First-principles data

Formula  Space group  Theory  net spin moment [μB per atom]
thorium oxide difluoride (ThOF2)  P21/m  r2SCAN  0.0